Computed values

With r2SCAN on HSE06 geometries, we obtain for the F_O-F_O complex in m-O₂Zr (charge +1, spin 1/2, on the O site with 3 Zr at a mean 2.09 Å and the O site with 3 Zr at a mean 2.09 Å, about C1 symmetry, nucleus: F with 3 Zr at 2.15 to 2.29 Å, part of the defect, 2.21 Å from the atom with the most spin) a Voronoi atomic spin population ρ of 0.041 electrons. With DD-PBE0 on HSE06 geometries, we obtain for the Si_Ga-Si_Ga complex in zincblende GaP (charge +1, spin 1/2, about C2v symmetry, nucleus: P with 4 Ga at 2.34 to 2.36 Å, 5.9 Å from the atom with the most spin, mean of 2 alike) a Voronoi atomic spin population ρ of 0.022 electrons. Calculations on S on Ge's site next to a vacancy of Ge in diamond-cubic Ge in Fd-3m (at the measured lattice, charge +1, spin 1/2, about Cs symmetry, nucleus: Ge with 4 Ge at 2.44 to 2.47 Å, 4.19 Å from the atom with the most spin, mean of 2 alike) with r2SCAN on HSE06 geometries (remark: probably depends on the cell's size; sensitive to the k-mesh) yield a Voronoi atomic spin population ρ of 0.037 electrons. With DD-PBE0 on HSE06 geometries, we obtain for a vanadium substitutional on Sn in rutile O₂Sn (charge 0, spin 1/2, about D2h symmetry, nucleus: Sn with 6 O at 2.05 to 2.08 Å, 3.17 Å from the atom with the most spin, mean of 2 alike) a Voronoi atomic spin population ρ of 0.009 electrons. With r2SCAN on HSE06 geometries, we obtain for the point defect La_Hf in HfO₂ (hafnium oxide) in Pca2₁ (charge +2, spin 3/2, about C1 symmetry, nucleus: La with 8 O at 2.28 to 2.95 Å, part of the defect, 4.67 Å from the atom with the most spin) (remark: a lower, rearranged state exists; the ground state is unsure; the defect's images may have set the spin's place; the electron may be partly the host's own) a Voronoi atomic spin population ρ of 0.046 electrons. With r2SCAN on HSE06 geometries, we obtain for the Mn_Ga-Fᵢ complex in α-GaN (charge -1, spin 2, about Cs symmetry, nucleus: Mn with 1 F at 1.82 Å and 4 N at 1.95 to 2.08 Å, part of the defect and with the most spin) a Voronoi atomic spin population ρ of 3.689 electrons. With DD-PBE0 on HSE06 geometries, we obtain for the point defect Os_Si in α-quartz O₂Si in P3₂21 (charge +2, spin 1, about C2 symmetry, nucleus: Si with 4 O at 1.58 to 1.74 Å, 3.25 Å from the atom with the most spin, mean of 2 alike) (remark: the ground state is unsure) a Voronoi atomic spin population ρ of 0.005 electrons. With r2SCAN on HSE06 geometries, we obtain for the C_O-Hᵢ complex in bixbyite In₂O₃ (charge 0, spin 1/2, about C1 symmetry, nucleus: C with 1 H at 1.10 Å and 4 In at 2.16 to 2.48 Å, part of the defect and with the most spin) (remark: this charge is never the stable one) a Voronoi atomic spin population ρ of 0.642 electrons. With PBEsol on HSE06 geometries, we obtain for Ti on Mg's site in MgO in Fm-3m (charge +1, spin 1/2, about D4h symmetry, nucleus: Ti with 6 O at 2.01 to 2.09 Å, part of the defect and with the most spin) a Voronoi atomic spin population ρ of 0.853 electrons. Calculations on Li on Ga's site next to Si on Ga's site in beta-Ga2O3 in C2/m (charge +1, spin 1, on the Ga site with 4 O at a mean 1.84 Å and the Ga site with 4 O at a mean 1.84 Å, about C1 symmetry, nucleus: Ga with 6 O at 1.91 to 2.09 Å, 2.0 Å from the atom with the most spin) with DD-PBE0 on HSE06 geometries yield a Voronoi atomic spin population ρ of -0.007 electrons. Calculations on Zn on Y's site in cubic Y2O3 in Ia-3 (charge +1, spin 1, on the Y site with 6 O at a mean 2.28 Å, about C2 symmetry, nucleus: Y with 6 O at 2.23 to 2.36 Å, 2.36 Å from the atom with the most spin, mean of 2 alike) with PBEsol on HSE06 geometries (remark: a lower, rearranged state exists) yield a Voronoi atomic spin population ρ of -0.005 electrons. With r2SCAN on HSE06 geometries, we obtain for the point defect Zn_C in cubic diamond (C) (charge 0, spin 1, about C2v symmetry, nucleus: C with 4 C at 1.53 to 1.55 Å, 2.34 Å from the atom with the most spin, mean of 6 alike) a Voronoi atomic spin population ρ of 0.039 electrons.